Li₂Y₂HgTeSe₄ in R3m, No. 160
functional: r2SCAN+D4
net moment: 0.00 μB per atom

NbMnAs in Pnma, No. 62
functional: r2SCAN
largest atomic moment: 2.94 μB
magnetisation: 0.00 T
size of the spin polarisation at Fermi level: 0.0 %
lead of parallel spins over the best other order: -50 meV per magnetic atom

La₂CuRhO₆ in R3̄, No. 148
functional: r2SCAN+rVV10
energy of formation: -2.38 eV per atom

La₅TiBi₃ in P6₃/mcm, No. 193
functional: r2SCAN+rVV10
calculated band gap: 0.00 eV

Y2MgGeO6 in P21/c
functional: r2SCAN
net moment: 0.00 μB per atom

YCo₆ in P4₂/mnm, No. 136
functional: r2SCAN
calculated band gap: 0.00 eV

Mg3AlN3 in P2/m
functional: r2SCAN
volume: 11.8 Å³ per atom

NaScTe₂ in R3̄m, No. 166
functional: r2SCAN+rVV10
calculated least direct gap: 1.53 eV

CaPt₅ in P6/mmm, No. 191
functional: r2SCAN
density: 15.50 g/cm³
energy above competing phases: -27 meV/atom
cohesive energy: 5.67 eV/atom
states at Fermi level: 0.52 per eV per atom

Hf3NiN in Cmcm
functional: r2SCAN+rVV10
density: 13.18 g/cm³
energy above competing phases: -42 meV/atom
cohesive energy: 7.07 eV/atom
states at Fermi level: 0.41 per eV per atom

Li₅Tm₃Mg₂N₆ in C2, No. 5
functional: r2SCAN
energy of formation: -1.13 eV per atom

NaCoF₄ in P2₁/c, No. 14
functional: r2SCAN
net moment: 0.00 μB per atom